Relaxed structures from a DFT study of the aqueous cleavage of the Si-N bond of Si(CH3)(NH2)2-NHSiH3 (a cluster model of SiCN) by F⁻ with NH4⁺; 3 further explicit waters, its parts already together

They can include metastable forms and fragments. Learned potentials proposed many of the starting structures.

The reactants' complex (1 C, 1 F, 21 H, 4 N, 3 O and 2 Si atoms, singlet), relaxed in B3LYP-D4 in a continuum of water:
32
pbc="F F F"
C 1.036 -0.974 3.15
Si 0.345 -0.783 1.43
N 0.985 -1.935 0.284
N -1.376 -1.059 1.344
N 0.714 0.811 0.899
Si 1.595 2.065 1.689
F -0.304 1.476 -1.76
N 0.3 -1.035 -2.389
O -2.496 -1.79 -2.664
O -2.498 0.275 -0.891
O 0.408 3.962 -1.98
H 0.57 -0.263 3.852
H 2.126 -0.809 3.168
H 0.843 -1.993 3.523
H 0.65 -2.896 0.382
H 2.005 -1.968 0.233
H -1.923 -0.635 2.096
H -1.668 -2.034 1.26
H 0.362 1.068 -0.037
H 1.619 3.249 0.794
H 3 1.677 1.991
H 0.983 2.466 2.985
H 1.019 -1.215 -3.094
H 0.583 -1.441 -1.458
H 0.15 0.001 -2.254
H -0.604 -1.452 -2.679
H -2.603 -1.021 -2.042
H -2.958 -1.528 -3.474
H -2.125 -0.2 -0.1
H -1.731 0.806 -1.226
H 0.14 3.006 -1.885
H 0.853 4.173 -1.147

The products' complex (1 C, 1 F, 21 H, 4 N, 3 O and 2 Si atoms, singlet), relaxed in B3LYP-D4 in a continuum of water:
32
pbc="F F F"
C -0.638 2.349 1.124
Si -1.814 0.892 1.018
N -1.482 -0.416 -0.089
N -0.73 -0.074 2.398
N 1.957 -0.581 1.059
Si 2.164 -2.26 0.683
F -2.857 1.645 -0.181
N 1.807 -1.528 -3.077
O -1.429 2.192 -2.569
O 0.686 0.582 -1.642
O -3.074 0.825 2.137
H 0.411 2.02 1.076
H -0.804 3.087 0.326
H -0.772 2.862 2.092
H -2.136 -0.543 -0.859
H -1.182 -1.325 0.257
H -0.63 0.483 3.251
H -1.15 -0.964 2.682
H 2.681 -0.144 1.631
H 3.287 -2.574 -0.245
H 0.912 -2.75 0.056
H 2.409 -2.983 1.955
H 1.788 -1.393 -4.09
H 1.314 -2.405 -2.891
H 2.785 -1.685 -2.822
H 1.071 -0.172 -2.174
H -1.994 2.059 -1.784
H -0.626 1.66 -2.365
H -3.896 1.218 1.81
H 1.739 0.031 0.267
H -0.024 0.172 -1.084
H 0.227 -0.278 2.049

An intermediate (1 C, 1 F, 21 H, 4 N, 3 O and 2 Si atoms, singlet), relaxed in B3LYP-D4 in a continuum of water:
32
pbc="F F F"
C -2.511 2.138 -0.239
Si -1.206 0.926 -0.834
N -1.207 0.06 1.023
N -1.686 -0.646 -1.467
N 0.485 1.278 -0.592
Si 1.561 1.947 -1.758
F -1.095 1.563 -2.451
N 2.988 -0.095 1.626
O 1.064 -2.004 1.065
O -0.737 -3.038 2.838
O 0.665 -2.106 -1.682
H -2.836 2.828 -1.032
H -2.123 2.741 0.599
H -3.401 1.603 0.133
H -0.506 -0.692 1.106
H -0.993 0.745 1.754
H -0.2 -1.596 -1.658
H -2.094 -0.626 -2.401
H 0.926 1.003 0.282
H 2.901 2.029 -1.111
H 1.196 3.322 -2.193
H 1.719 1.126 -2.988
H 0.983 -2.077 0.086
H -2.251 -1.258 -0.879
H 3.701 -0.49 2.245
H 2.624 0.736 2.098
H 1.759 -1.303 1.245
H 3.479 0.237 0.792
H -2.115 -0.344 1.268
H -0.093 -2.65 2.197
H -1.427 -2.365 2.928
H 0.43 -2.991 -2

An intermediate (1 C, 1 F, 21 H, 4 N, 3 O and 2 Si atoms, singlet), relaxed in B3LYP-D4 in a continuum of water:
32
pbc="F F F"
C 2.841 1.222 -0.748
Si 1.218 0.547 -0.052
N 0.144 1.681 0.781
N 1.801 -0.194 1.541
N 0.656 -1 -0.657
Si 0.078 -1.364 -2.232
F 0.387 1.229 -1.656
N -2.208 -1.776 1.113
O -2.109 1.889 -2.186
O -2.478 0.889 0.445
O -0.13 -1.425 2.886
H 2.765 2.305 -0.939
H 3.072 0.743 -1.714
H 3.697 1.055 -0.076
H 0.357 1.864 1.761
H -0.003 2.572 0.309
H 2.524 -0.901 1.385
H 2.237 0.5 2.153
H 0.795 -1.801 -0.044
H -0.01 -2.854 -2.315
H -1.287 -0.863 -2.543
H 0.973 -0.935 -3.34
H -1.979 -2.404 0.337
H -1.401 -1.736 1.795
H -2.382 -0.801 0.753
H -3.047 -2.127 1.586
H -1.156 1.677 -2.009
H -2.166 2.854 -2.134
H -1.525 1.148 0.647
H -2.573 1.175 -0.489
H 0.641 -0.947 2.373
H 0.268 -2.221 3.268

An intermediate (1 C, 1 F, 21 H, 4 N, 3 O and 2 Si atoms, singlet), relaxed in B3LYP-D4 in a continuum of water:
32
pbc="F F F"
C 1.976 1.537 2.06
Si 1.536 0.68 0.452
N 1.111 -1.015 0.416
N 1.244 1.665 -0.975
N -0.575 1.062 0.891
Si -1.353 0.496 2.387
F 3.14 0.321 -0.036
N -2.114 -2.603 -0.397
O -0.095 0.406 -3.047
O -2.263 0.015 -1.294
O 0.891 -2.085 -2.216
H 1.392 2.459 2.212
H 3.044 1.802 2.081
H 1.781 0.877 2.922
H 0.277 -1.349 0.892
H 1.886 -1.638 0.643
H 0.607 2.456 -0.884
H 2.104 2.004 -1.407
H -0.66 2.083 0.848
H -0.82 1.283 3.518
H -2.821 0.673 2.295
H -1.041 -0.94 2.556
H -2.989 -3.133 -0.383
H -1.742 -2.625 0.555
H -1.458 -3.129 -0.979
H -1.119 0.714 0.076
H 0.429 0.877 -2.33
H -0.06 0.978 -3.828
H -2.218 -0.942 -1.005
H -1.593 0.111 -2.004
H 0.954 -1.718 -1.296
H 0.551 -1.32 -2.722

An intermediate (1 C, 1 F, 21 H, 4 N, 3 O and 2 Si atoms, singlet), relaxed in B3LYP-D4 in a continuum of water:
32
pbc="F F F"
C -2.597 0.482 -0.029
Si -0.755 0.42 0.319
N -0.796 2.096 1.374
N -0.201 -0.42 1.726
N 0.295 1.198 -0.837
Si 0.486 0.931 -2.521
F 1.826 2.733 1.236
N 1.959 -1.95 -0.511
O 3.231 0.637 0.804
O -0.537 -1.214 -0.705
O -2.148 -3.267 0.025
H -2.982 -0.422 -0.522
H -3.156 0.621 0.911
H -2.828 1.344 -0.678
H -1.308 2.835 0.885
H -1.229 1.999 2.297
H -2.995 -3.258 -0.449
H 0.192 -1.354 1.676
H 2.453 -1.145 -0.108
H 1.385 -0.198 -2.89
H -0.819 0.667 -3.182
H 1.075 2.158 -3.124
H 2.699 1.474 0.988
H 0.101 0.059 2.568
H 2.404 -2.165 -1.405
H 2.125 -2.748 0.106
H 4.118 0.818 1.145
H 0.456 -1.57 -0.655
H 0.19 2.433 1.492
H 0.89 1.93 -0.438
H -2.392 -3.163 0.959
H -1.14 -1.962 -0.455

An intermediate (1 C, 1 F, 21 H, 4 N, 3 O and 2 Si atoms, singlet), relaxed in B3LYP-D4 in a continuum of water:
32
pbc="F F F"
C -2.376 0.956 -2.303
Si -0.774 0.328 -1.532
N -1.534 1.059 0.326
N -0.706 -1.229 -0.712
N 0.539 1.46 -1.28
Si 1.996 1.512 -2.194
F 0.434 0.958 2.379
N 1.608 -0.937 0.971
O 1.312 -2.872 3.144
O -0.025 -0.366 -2.968
O -0.402 -0.887 3.939
H -2.396 0.832 -3.397
H -3.24 0.41 -1.889
H -2.531 2.025 -2.08
H -1.793 2.045 0.245
H -2.385 0.569 0.615
H -0.287 -0.593 4.855
H -1.354 -1.424 0.049
H 1.272 -0.1 1.526
H 2.83 2.603 -1.612
H 2.812 0.268 -2.126
H 1.807 1.832 -3.634
H 0.781 -3.647 2.908
H -0.659 -2.041 -1.325
H 0.857 -1.141 0.257
H 2.503 -0.749 0.513
H 0.662 -2.212 3.497
H 1.693 -1.739 1.619
H -0.855 0.992 1.108
H 0.516 2.091 -0.482
H -0.088 -0.119 3.368
H -0.217 0.115 -3.783

An intermediate (1 C, 1 F, 21 H, 4 N, 3 O and 2 Si atoms, singlet), relaxed in B3LYP-D4 in a continuum of water:
32
pbc="F F F"
C -1.329 -0.614 0.201
Si 0.496 -0.433 -0.218
N 0.486 -2.415 -0.745
N 0.463 1.492 0.198
N 1.739 -0.768 0.948
Si 2.591 0.128 2.157
F -0.935 0.236 -3.423
N -0.544 1.988 2.926
O -1.359 -2.317 -3.139
O 1.007 -0.095 -1.768
O -1.594 2.251 -1.908
H -1.774 0.29 0.64
H -1.464 -1.441 0.917
H -1.904 -0.871 -0.702
H 1.399 -2.738 -1.077
H 0.189 -3.058 -0.005
H 0.142 1.726 1.166
H -0.222 1.908 -0.453
H 2.008 -1.751 0.985
H 2.887 1.507 1.698
H 3.869 -0.578 2.43
H 1.86 0.24 3.448
H -1.26 -1.332 -3.268
H 1.35 1.972 0.028
H -1.424 2.507 2.92
H -0.74 1.085 3.365
H -2.284 -2.445 -2.882
H 0.085 2.487 3.559
H -0.171 -2.53 -1.534
H 0.288 0.044 -2.45
H -2.452 2.049 -1.508
H -1.402 1.476 -2.507

An intermediate (1 C, 1 F, 21 H, 4 N, 3 O and 2 Si atoms, singlet), relaxed in B3LYP-D4 in a continuum of water:
32
pbc="F F F"
C 1.216 -1.618 1.62
Si 0.196 -0.931 0.149
N 0.925 -2.282 -1.134
N -0.533 0.592 1.234
N -1.263 -1.956 0.481
Si -2.728 -1.995 -0.388
F -0.73 -0.274 -1.212
N -0.846 2.699 -1.778
O 0.428 3.902 0.416
O 1.52 0.159 -0.37
O 2.442 2.07 1.223
H 2.192 -1.123 1.739
H 1.406 -2.699 1.504
H 0.667 -1.498 2.57
H 0.595 -2.113 -2.088
H 0.629 -3.228 -0.882
H -0.787 1.403 0.665
H -1.373 0.299 1.738
H -1.197 -2.587 1.277
H -3.48 -0.704 -0.405
H -3.634 -2.996 0.254
H -2.601 -2.405 -1.818
H -0.012 3.456 -0.361
H 0.137 0.928 1.931
H -1.811 3.015 -1.894
H -0.872 1.677 -1.706
H 1.145 3.291 0.69
H -0.361 2.924 -2.65
H 1.947 -2.274 -1.167
H 1.3 0.639 -1.181
H 2.151 1.32 0.625
H 3.331 2.308 0.92

An intermediate (1 C, 1 F, 21 H, 4 N, 3 O and 2 Si atoms, singlet), relaxed in B3LYP-D4 in a continuum of water:
32
pbc="F F F"
C 1.46 0.157 1.258
Si 0.553 1.116 -0.124
N 1.696 0.361 -1.54
N -0.771 1.851 1.113
N -0.664 -0.473 -0.393
Si -1.687 -0.551 -1.851
F -0.392 1.831 -1.4
N 1.342 -2.576 -2
O -2.242 -0.396 1.826
O 1.543 2.542 -0.026
O -1.31 -0.251 4.248
H 1.943 -0.759 0.879
H 0.768 -0.158 2.056
H 2.244 0.773 1.726
H 2.678 0.51 -1.296
H 1.548 0.828 -2.439
H -1.316 2.604 0.688
H -1.444 1.122 1.462
H -0.083 -1.315 -0.335
H -2.784 0.427 -1.715
H -2.267 -1.917 -1.915
H -0.889 -0.325 -3.071
H -1.31 -0.53 0.456
H -0.304 2.252 1.93
H 0.897 -3.209 -1.331
H 2.306 -2.903 -2.101
H -3.205 -0.383 1.732
H 0.888 -2.745 -2.901
H 1.579 -0.663 -1.702
H 1.278 3.231 -0.651
H -0.358 -0.136 4.11
H -1.699 -0.316 3.307
